First-principles data

* Li₂CdGeBr₆ in R3, on the lattice of Li2CdSnBr6: r²SCAN mean nearest-neighbour distance 2.772 Å, ⟨dNN⟩ (Ge site, 6-fold coordination) 2.848 Å
* cristobalite-type AlPO₄ in I4̄, +2.25% uniaxial strain along [100]: HSE06 theoretical bandgap 7.42 eV [lab value: unstrained AlPO4 (phase not stated): optical gap 8.1 eV]
* Sc2ZrN2 in Immm: mBEEF density of states within about 0.2 eV of the Fermi energy 0.496 states/eV per atom
* Sn₂Ge₅C in Cmm2: GFN1-xTB (tight binding) volume 22.2 A^3/atom